DFT results

Nb6NiAu in Pm-3 by r²SCAN => volume 17.1 Å³ per atom
SbAl₇As₈ in No. 25 by PET-OMAD-S (machine-learned potential) => lowest optical phonon at the zone centre (negative if imaginary) 23.30 cm⁻¹
Fe₃Ir in No. 123, ε_biax = +3.6% in the (001) plane, all other strains zero by r²SCAN => net magnetic moment 2.48 μB per atom
K2NaYCl6 in R-3 by HSE06+BSE => median energy of the optical transitions 8.478 eV
ordered ZrMo₁.₅W₀.₅O₈ in No. 1, ε_biax = +1% in the (001) plane, all other strains zero by r²SCAN => mean distance to the nearest neighbour 1.838 Å, shortest distance from W to its first shell of neighbours 1.716 Å, longest distance from W to its first shell of neighbours 2.053 Å
Nb3Ir in Pm-3n by r²SCAN => density of states within about 0.2 eV of the Fermi level 0.602 states/eV per atom
Fe₃CoN₄ in No. 215, (001) plane strained biaxially by +1.5% by r²SCAN => density 6.227 g/cm³, mean distance to the nearest neighbour 1.824 Å, shortest distance from Fe to its first shell of neighbours 1.818 Å, longest distance from Fe to its first shell of neighbours 1.821 Å, strain normal to the (001) plane -1.922 %
NbPt₆Zn in No. 123 by SevenNet-0 (machine-learned potential) => formation energy -0.52 eV per atom